First-principles data

## WSi2 (I4/mmm), interstitial Fe diffusion
r2SCAN results
Bader charge of Fe (in the lowest state): -2.12 e
magnetic moment of Fe (in the lowest state): 0.98 μB
relaxation volume (in the lowest state): 17.7 Å³
shortest Fe-Si distance (in the lowest state): 2.05 Å
shortest Fe-W distance (in the lowest state): 2.59 Å

## TiAlN2 (I41/amd), Fe-on-Al substitution (Fe_Al), chemically ordered alloy
r2SCAN results
Bader charge of Fe: 1.17 e
magnetic moment of Fe: 3.22 μB
relaxation volume: 1.9 Å³
shortest Fe-N distance: 2.08 Å